MgMn2O3 (space group C2/m) by DFT-r2SCAN => average Mn-site bond length (6 nearest neighbors) 2.213 Å